Simulation summary

formula & case & theory & remark & result \\
\hline
H-passivated 4H-SiC(0001) with one H atom per top-layer Si & reaction Si-H* + RuCp2 → Si-Ru(C5H5)* + CpH (RuCp2 = bis(cyclopentadienyl)ruthenium), 0.98 nm² cell & ωB97M-V//r2SCAN+rVV10 & r2SCAN+rVV10 missed its lab check on barriers; a higher saddle may lie on the way; on the hexagonally stacked one of this polytype's two terraces & activation barrier from the adsorbed state 3.48 eV; energy of the transition state with respect to the separated reactants 2.98 eV \\
methylated amorphous SiO$_{2}$ with 2.8 Si-CH$_{3}$/nm² and 1.4 OH/nm² (model of SiOCH) & reaction C3H9OSi* + H* → C3H10OSi at a full inhibitor layer of (diethylamino)trimethylsilane (bound by SiMe3(NEt2) + H* → SiC3H9* + C4H11N; 0.7 per nm²), 1.45 nm² cell & rev-vdW-DF2//r2SCAN+rVV10 & r2SCAN+rVV10 missed its lab check on layers' densities and losses; from a constrained structure, not a true saddle; one patch of a glass that a learned potential made; the products lie above the transition state; the saddle may be that of another motion; the slab may have a lower form & activation energy 5.26 eV \\
H-covered Ge(110) & reaction H* + H* → H2(g) (recombinative desorption) at two top atoms that surface each other across a trough (Ge-H and Ge-H), 1.36 nm² cell & HSE06-D3(BJ)//r2SCAN+rVV10 & r2SCAN+rVV10 missed its lab check on barriers & activation barrier 1.77 eV; activation energy of the reverse reaction starting from the adsorbed products 0.08 eV \\
Si(111) with one H on each top Si atom & etch step (*Si)SiF3 + H2O2(g) → *Si(OH) + SiF3(OH)(g) (H2O2 breaking the last Si-Si back bond; once the site has reacted with 2 HF), 1.15 nm² cell & rev-vdW-DF2//r2SCAN+rVV10 & r2SCAN+rVV10 missed its lab check on barriers; a lower path may exist & activation energy from the adsorbed state 0.63 eV; E$_{TS}$ − E$_{separated}$ reactants 0.37 eV; E$_{a}$,rev (from the adsorbed products) 5.69 eV; max_(i<j) (E$_{j}$ − E$_{i}$) along the reaction path, including desorption 0.63 eV \\
amorphous Si3N4 with 4.3 NH2 and 4.3 NH per nm², carrying the product of Ru(tmm)(CO)3 → Ru(tmm)(CO)2* + CO & reaction Ru(tmm)(CO)2* + H2 → Ru(tmm)(CO)2(H2) (which leaves the surface), 1.16 nm² cell & rev-vdW-DF2//r2SCAN+rVV10 & not checked against measurements; a higher saddle may lie on the way; its edge-sharing tetrahedra may be unusually reactive; one patch of a glass that a learned potential made; the slab has a lower form & activation barrier from the adsorbed state 0.94 eV; energy of the transition state with respect to the separated reactants 0.85 eV \\
clean Si(001)-(2×1) whose top two atomic layers are Ge & reaction SiHCl3(g) → SiHCl2* + Cl* (dissociative adsorption; the two halves go to the two atoms of one dimer) at whichever two nearby dimer atoms give the lowest path (bare Ge and bare Ge), 2.36 nm² cell & rev-vdW-DF2//r2SCAN+rVV10 & r2SCAN+rVV10 missed its lab check on barriers & activation energy from the adsorbed state 0.45 eV; E$_{TS}$ − E(separated reactants) 0.08 eV; backward reaction barrier 1.46 eV; overall energy barrier (largest rise from any state to a later one) 0.45 eV \\
bare molybdenum(110) & reaction IiPr → C9H15N2* + H* (by C-H scission; IiPr = 1,3-diisopropylimidazol-2-ylidene), 1.12 nm² cell & rev-vdW-DF2//r2SCAN+rVV10 & r2SCAN+rVV10 missed its lab check on barriers & activation barrier from the adsorbed state 0.71 eV; energy of the transition state with respect to the separated reactants -2.81 eV \\
otherwise H-covered GaN(0001) & reaction InCH3(g) + NH2* → NH(InH(CH3))* (insertion in a surface bond) at a surface Ga atom, H on three top atoms in four, a neighbouring Ga bears H, 1.05 nm² cell & r2SCAN+rVV10 & not checked against measurements; the surface rearranged as it relaxed & activation energy from the adsorbed state 3.00 eV; E$_{TS}$ − E(separated reactants) 0.24 eV; backward reaction barrier 1.79 eV \\
bare tungsten(110) & reaction CH3O3S* → CH3O2S* + O* at a full inhibitor layer of methanesulfonic acid (bound by MeSO3H → CH3SO3* + ½ H2; 6.1 per nm²), 1.48 nm² cell & rev-vdW-DF2//r2SCAN+rVV10 & r2SCAN+rVV10 missed its lab check on layers' densities and losses & activation energy 1.17 eV \\
hydroxylated α-Al$_{2}$O$_{3}$(0001) surface (15.3 bridging OH nm⁻²) & reaction O-H* + (O)2AlEt* → (O)3Al* + C2H6 (later ligand exchange; following O-H* + AlEt3 → O-AlEt2* + C2H6 and then O-H* + O-AlEt2* → (O)2AlEt* + C2H6; the grafted Al is bonded to one Al, two O and one OH of the surface), 1.37 nm² cell & rev-vdW-DF2//r2SCAN+rVV10 & r2SCAN+rVV10 missed its lab check on barriers & activation barrier 1.91 eV \\
amorphous HfO$_{2}$ with 6.7 OH/nm² & reaction O-H* + BuCCH → O-(BuCCH·H)* (BuCCH = 1-hexyne), 1.19 nm² cell & rev-vdW-DF2//r2SCAN+rVV10 & r2SCAN+rVV10 missed its lab check on barriers; a lower path may exist; one patch of a glass that a learned potential made & activation barrier from the adsorbed state 1.56 eV; energy of the transition state with respect to the separated reactants 0.70 eV \\
TiN(111), with a full layer of O in the places of the next N, and H on one O in three & etch step *Ti + *OH + HF(g) → *Ti-F + H2O(g) (HF turning OH into H2O), 0.93 nm² cell & RPBE//r2SCAN+rVV10 & not checked against measurements & activation energy from the adsorbed state 1.98 eV; E$_{TS}$ − E$_{separated}$ reactants 1.64 eV; backward barrier from an intermediate 2.13 eV \\
bare ruthenium(0001) & reaction MoCl5 → MoCl5* (between the inhibitors) at a full inhibitor layer of butanal (bound by butanal → C4H7O* + ½ H2; 3.8 per nm²), 1.57 nm² cell & rev-vdW-DF2//r2SCAN+rVV10 & not checked against measurements; the adsorbed precursor is ionized, so this holds only at about one per cell; the top may be a constrained point on the way into the layer & activation barrier from the adsorbed state 0.17 eV \\